Computed values

* palladium nickel silicide (PdNiSi4) (space group R-3m), neutral Ni vacancy, 24-site supercell: PBE density of states within about 0.4 eV of the Fermi level 0.321 states/eV per atom
* Si4CGe3 (space group R3m): GFN1-xTB (tight binding) density of states within about 0.4 eV of the Fermi level 0.147 states/eV per atom
* Mg3Cu5 intermetallic (space group C222), neutral Mg vacancy (next to 10 Cu and 2 Mg), 32-site supercell: PBEsol density of states within about 0.4 eV of the Fermi level 0.311 states/eV per atom
* Pt5S2Se8 (space group P-3m1): GFN1-xTB (tight binding) density of states within about 0.4 eV of the Fermi level 0.334 states/eV per atom